DFT results

MgAg2SnSe4 (space group #121); GGA-PBEsol; lowest q = 0 optical phonon frequency ν_opt (minus sign if imaginary) 30.15 cm^-1
CsZnAs (space group #129); LDA; formation energy from the elements -0.5 eV/atom